Simulation summary

## Sc4TeSe (P2_1/m, #11)
r²SCAN results
⟨q_Bader⟩(Sc): 0.90 e
⟨q_Bader⟩(Te): -1.79 e
⟨q_Bader⟩(Se): -1.80 e

## Sr4TiOsO8 (Cmmm)
r²SCAN results
Curie transition temperature: 132 K
mean-field estimate of the ordering temperature: 176 K
Weiss constant θ: 176 K
magnon energy bandwidth: 72 meV

## Ti2CrGe2 (P4/mbm, #127)
r²SCAN results
relative change in magnetic moment per unit volumetric strain, (dM/M)/(dV/V): 1.69
bulk modulus of elasticity: 120 GPa

## Ca3Rh8B6 (Fmmm)
r²SCAN results
400–700 nm absorption cross section per volume of a sphere in water in the small-particle limit: 17 μm²/μm³
700–1350 nm absorption cross section per volume of a sphere in water in the small-particle limit: 5.8 μm²/μm³

## FeNiP (I-4m2, #119)
r²SCAN results
relative change in magnetic moment per unit volumetric strain, (dM/M)/(dV/V): 2.24
bulk modulus of elasticity: 142 GPa

## BaPdIn2Si (I4mm, #107)
r²SCAN results
d_NN(Pd–Si): 2.42 Å
d_NN(Pd–In): 2.76 Å
d_NN(Ba–Si): 3.43 Å

## Tl3LaY2Te6 (C2/m, #12)
r2SCAN+rVV10 results
energy separation between the two highest valence bands: 0.89 eV

## Ba2Rh2GeSi (P4mm)
r2SCAN+rVV10 results
K_0: 34 GPa